Calculated properties

Sr₂Ga(011) slab [No. 62]
functional: PBEsol
E_surf: 0.6 J/m^2

AuGaTeSe(110) slab [No. 9]
functional: r2SCAN+rVV10
E_surf: 0.5 J/m^2

Ag3Cd2 [C2/m], (10-1) surface
functional: r2SCAN
E_surf: 1.0 J/m^2

Cd₃MnTe₄(001) slab [No. 25]
functional: r2SCAN
E_surf: 0.5 J/m^2